Computed values

the reaction Ta(NH3)Cl3* → Ta(NH2)Cl3* + H* on N-terminated ε-TaN(10-11) | RPBE//rev-vdW-DF2 (remark: further bonds break past the saddle) | activation energy (E$_a$) relative to the adsorbed reactant state: 0.74 eV
Al(CH$_3$)F* → AlF* + CH$_3$* on Mo(321) | r²SCAN+rVV10//rev-vdW-DF2 (remark: the same calculation in rev-vdW-DF2 missed its lab check) | activation energy (E$_a$) relative to the adsorbed reactant state: 0.04 eV
reaction Rh(chd)* → Rh* + chd* on Rh(111), chd: 1,3-cyclohexadiene | optB88-vdW//rev-vdW-DF2 (remark: the same calculation in rev-vdW-DF2 missed its lab check; DFT didn't follow the whole path) | activation energy (E$_a$) relative to the adsorbed reactant state: 0.67 eV
cleavage of hydrogen from surface-bound CCHC, with CCC and H both staying adsorbed, on Al$_3$Ti(110) terminated by aluminum | optB88-vdW//rev-vdW-DF2 (remark: the same calculation in rev-vdW-DF2 missed its lab check) | activation energy (E$_a$) relative to the adsorbed reactant state: 1.46 eV
the reaction SiClI* → SiCl* + I* on Si-terminated PtSi(011) (axes b < a < c) | optB88-vdW//rev-vdW-DF2 (remark: the same calculation in rev-vdW-DF2 missed its lab check) | activation energy (E$_a$) relative to the adsorbed reactant state: 0.09 eV
the reaction Al(C2H5)* → Al* + C2H5* on Al/Sc-terminated Al3Sc(111) precovered with 13.8 Al per nm², 1.16 nm² cell | rev-vdW-DF2 (remark: this method missed its lab check on clean surfaces' barriers; the saddle has no imaginary mode on a rigid slab) | activation energy (E$_a$) relative to the adsorbed reactant state: 0.78 eV | E$_a$ of the reverse step, with the products adsorbed apart as the reference: 0.45 eV | change in apparent activation energy relative to the clean surface, both measured from the gas phase: -0.11 eV
surface reaction Mo(HN(CH$_3$)$_2$)(NH)(ads) → Mo(NH)(ads) + HN(CH$_3$)$_2$(ads) on Mo/N-terminated β-Mo$_2$N(001) | rev-vdW-DF2 (remark: this method missed its lab check) | activation energy (E$_a$) relative to the adsorbed reactant state: 1.20 eV
the reaction Mo(C6H6)* → Mo(cyclo[CCHCHCHCHCH])* + H* on Si-terminated hexagonal MoSi2(10-11) | rev-vdW-DF2 (remark: this method missed its lab check) | activation energy (E$_a$) relative to the adsorbed reactant state: 2.02 eV
reaction Ru(OH)* → Ru* + OH* on Ru/Si-terminated CsCl-type RuSi(110) | rev-vdW-DF2 (remark: this method missed its lab check; the surface itself rearranges) | activation energy (E$_a$) relative to the adsorbed reactant state: 0.80 eV
breakdown of CH$_2$CCHCCH already adsorbed on Al-terminated θ-CuAl$_2$(001) into co-products CH$_2$CCHC* and CH* | r²SCAN+rVV10//rev-vdW-DF2 (remark: the same calculation in rev-vdW-DF2 missed its lab check) | activation energy (E$_a$) relative to the adsorbed reactant state: 0.94 eV | transition-state energy referenced to the vapor-phase reactant: -2.72 eV
Ru–H bond cleavage in adsorbed RuH, leaving Ru* and H*, on RuAl(100) with Al termination | RPBE//rev-vdW-DF2 | activation energy (E$_a$) relative to the adsorbed reactant state: 0.78 eV
reaction Al(C2H5)(dmap)* → Al(C2H5)* + dmap* on Al/Ni-terminated NiAl(110), dmap: 1-dimethylamino-2-propoxide | rev-vdW-DF2 (remark: this method missed its lab check; DFT didn't follow the whole path) | activation energy (E$_a$) relative to the adsorbed reactant state: 1.10 eV
the reaction CH3CN* → CH2CN* + H* on Ni/Si-terminated NiSi(111) | optB88-vdW//rev-vdW-DF2 (remark: the same calculation in rev-vdW-DF2 missed its lab check) | activation energy (E$_a$) relative to the adsorbed reactant state: 1.18 eV | transition-state energy referenced to the vapor-phase reactant: -0.66 eV
reaction Ru(tmm)(CO)3* → Ru(CH2C(CH)CH2)(CO)3* + H* on Ru(0001) precovered with 5.0 O per nm², 1.59 nm² cell, tmm: trimethylenemethane | r²SCAN+rVV10//rev-vdW-DF2 (remark: the same calculation in rev-vdW-DF2 missed its lab check on clean surfaces' barriers) | activation energy (E$_a$) relative to the adsorbed reactant state: 0.40 eV | transition-state energy referenced to the vapor-phase reactant: -2.69 eV | change in apparent activation energy relative to the clean surface, both measured from the gas phase: 0.93 eV
Ir(CH$_2$CHCH$_2$)$_2$(ads) → Ir(CH$_2$CHCH$_2$)(CH$_2$CHCH)(ads) + H(ads) on the Ir(111) surface | r²SCAN+rVV10//rev-vdW-DF2 (remark: the same calculation in rev-vdW-DF2 missed its lab check; the barrier may be far too high, as the path may not begin at the reactant's lowest pose) | activation energy (E$_a$) relative to the adsorbed reactant state: 0.65 eV
the reaction CH3CH2CH2* → CH3CH2CH* + H* on N/Ti-terminated TiN(100) | r²SCAN+rVV10//rev-vdW-DF2 (remark: the same calculation in rev-vdW-DF2 missed its lab check) | activation energy (E$_a$) relative to the adsorbed reactant state: 2.10 eV